DFT results

[WC] ordered InSb₀.₅P₀.₅ (P4̄m2) (remark: doubtful: it includes the strain energy of another functional's geometry): InP–InSb mixing energy (F4̄3m endmembers as reference) = 47.91 meV/atom